Calculated properties

| crystal | symmetry | system | theory | vacuum work function [eV] | lab value |
|---|---|---|---|---|---|
| InMgLi | P6_3/mmc | (10-11) surface | r2SCAN meta-GGA | 3.4 | - |
| CaPrSi3 | Cmcm | (010) surface | r2SCAN meta-GGA | 2.0 | - |
| Cu3Au-type InZr3 | - | (111) surface | r2SCAN+rVV10 | 4.2 | - |
| AlReSc | Imma | (001) surface | r2SCAN meta-GGA | 3.8 | - |
| Ru6Zr5Mg | Immm | (011) surface | r2SCAN meta-GGA | 3.6 | - |
| Sn4LiSe8 | F-43m | (100) surface | r2SCAN meta-GGA | 4.9 | - |
| Mn4KSe8 | R-3m | (0001) surface | r2SCAN meta-GGA | 2.9 | - |
| Cu2RhZr | Pmmn | (211) surface | r2SCAN+rVV10 | 4.2 | - |
| PtNi4Zr | F-43m | (100) surface | r2SCAN meta-GGA | 4.9 | - |
| Ga2Ta | I4_1/amd | (116) surface | r2SCAN meta-GGA | 4.5 | - |
| perovskite NbCaO3 | - | (120) surface | r2SCAN meta-GGA | 2.5 | - |
| MoRu8 | I4/mmm | (411) surface | r2SCAN meta-GGA | 4.5 | - |
| WV2O6 | P4_2/mnm | (110) surface | r2SCAN meta-GGA | 5.0 | - |
| Nb8Re | I4/mmm | (301) surface | r2SCAN meta-GGA | 4.5 | - |
| Ho3S2 | R-3m | (01-15) surface | r2SCAN meta-GGA | 2.9 | - |
| MnP-type NiSi | - | (111) surface, non-spin-polarized | r2SCAN meta-GGA | 4.7 | NiSi (Pnma): work function 4.7 eV |
| AuY5Te4 | I4/m | (110) surface | r2SCAN meta-GGA | 3.2 | - |
| Rh7Nb3 | C2/m | (310) surface | r2SCAN meta-GGA | 4.5 | - |
| ZnFe8 | I4/mmm | (101) surface | r2SCAN meta-GGA | 4.0 | - |
| Ga3Mg3Li | Cmcm | (113) surface | r2SCAN meta-GGA | 3.8 | - |
| LiEr4Ge4 | Pnma | (120) surface | r2SCAN meta-GGA | 3.4 | - |
| Sc2Fe3Al | R-3m | (02-21) surface | r2SCAN meta-GGA | 3.8 | - |
| ScAsS | P4/nmm | (110) surface | r2SCAN meta-GGA | 4.5 | - |
| Ti3TlN | Cmcm | (010) surface | r2SCAN meta-GGA | 4.3 | - |
| ScGe2 | Cmcm | (041) surface | DFT-LDA | 4.7 | - |
| ScHfN2 | I41/amd | (001) surface | r2SCAN meta-GGA | 2.0 | - |
| Pt4Sr2As3 | I-4m2 | (114) surface | r2SCAN meta-GGA | 4.0 | - |
| OsTa8 | R-3 | (11-20) surface | r2SCAN+rVV10 | 4.0 | - |
| Cr3Mo | Cmcm | (201) surface | r2SCAN meta-GGA | 4.1 | - |
| Ti5Si2C3 | R-3m | (01-18) surface | r2SCAN meta-GGA | 3.4 | - |
| Ni2Hf2P3 | C2/m | (10-1) surface, non-spin-polarized | r2SCAN meta-GGA | 4.4 | - |
| Ga2Pd2Ca3 | Pbcm | (111) surface | r2SCAN meta-GGA | 2.9 | - |